Calculated properties

With PET-OMAD-S (machine-learned potential), we obtain for TiNb2Ge2 (P4/mbm, tetragonal) an elastic constant C44 of 107.6 GPa, a Poisson's ratio (Hill average) of 0.259, a longitudinal speed of sound in a polycrystal of 5.984 km/s, a transverse speed of sound in a polycrystal of 3.413 km/s and an elastic Debye temperature of 447.2 K.
Calculations on TiNbNi2Zn2 (P-3m1) with PET-OMat-S (machine-learned potential) yield an elastic constant C44 of 42.11 GPa, a Poisson's ratio (Hill average) of 0.321, a longitudinal speed of sound in a polycrystal of 5.424 km/s, a transverse speed of sound in a polycrystal of 2.787 km/s and an elastic Debye temperature of 387.5 K.
Calculations on TiTa5Pt2 (P-4m2, tetragonal) with PET-OMat-S (machine-learned potential) yield an elastic constant C44 of 61.49 GPa, a Poisson's ratio (Hill average) of 0.314, a longitudinal speed of sound in a polycrystal of 4.390 km/s, a transverse speed of sound in a polycrystal of 2.287 km/s and an elastic Debye temperature of 295.1 K.
Calculations on MnPt8 (I4/mmm, tetragonal) with PET-OMat-S (machine-learned potential) yield an elastic constant C44 of 86.71 GPa, a Poisson's ratio (Hill average) of 0.363, a longitudinal speed of sound in a polycrystal of 3.883 km/s, a transverse speed of sound in a polycrystal of 1.801 km/s and an elastic Debye temperature of 242.9 K.
With GGA-PBEsol, we obtain for zinc-blende BePo (F-43m, cubic) an elastic constant C44 of 41.14 GPa, a Poisson's ratio (Hill average) of 0.237, a longitudinal speed of sound in a polycrystal of 3.603 km/s, a transverse speed of sound in a polycrystal of 2.116 km/s and an elastic Debye temperature of 240.1 K.
Calculations on LaPt2Zn2 (I4/mmm, tetragonal) with PET-OMAD-S (machine-learned potential) yield an elastic constant C44 of 16.89 GPa and a Poisson's ratio (Hill average) of 0.441.
With r²SCAN, we obtain for BeAg2Cl4 (I-42m, tetragonal) an elastic constant C44 of 2.52 GPa, a highest zone-centre vibration of the computed cell of 530.6 cm⁻¹, a Poisson's ratio (Hill average) of 0.459, a longitudinal speed of sound in a polycrystal of 2.534 km/s, a transverse speed of sound in a polycrystal of 0.701 km/s and an elastic Debye temperature of 80.54 K.
With PET-MAD-S 1.6 (machine-learned potential), we obtain for Nb5S4 (I4/m, tetragonal) an elastic constant C44 of 80.77 GPa, a Poisson's ratio (Hill average) of 0.289, a longitudinal speed of sound in a polycrystal of 5.823 km/s, a transverse speed of sound in a polycrystal of 3.171 km/s and an elastic Debye temperature of 406.8 K.
Calculations on Ta4NbW11 (P-4m2, tetragonal) with PET-MAD-S 1.6 (machine-learned potential) yield an elastic constant C44 of 103.5 GPa and a Poisson's ratio (Hill average) of 0.291.
With SevenNet-l3i5 (machine-learned potential), we obtain for TiNbAlN (P-6m2, hexagonal) an elastic constant C44 of 74.06 GPa, a Poisson's ratio (Hill average) of 0.314, a longitudinal speed of sound in a polycrystal of 7.122 km/s, a transverse speed of sound in a polycrystal of 3.707 km/s and an elastic Debye temperature of 513.0 K.
With GGA-PBEsol, we obtain for Cd3ZnS3Te (P3m1) an elastic constant C44 of 13.07 GPa, a Poisson's ratio (Hill average) of 0.368, a longitudinal speed of sound in a polycrystal of 3.886 km/s, a transverse speed of sound in a polycrystal of 1.778 km/s and an elastic Debye temperature of 202.9 K.
With PET-OMAD-S (machine-learned potential), we obtain for Zr4TiZn5 (P4/mmm, tetragonal) an elastic constant C44 of 70.02 GPa, a Poisson's ratio (Hill average) of 0.362, a longitudinal speed of sound in a polycrystal of 4.704 km/s, a transverse speed of sound in a polycrystal of 2.189 km/s and an elastic Debye temperature of 284.1 K.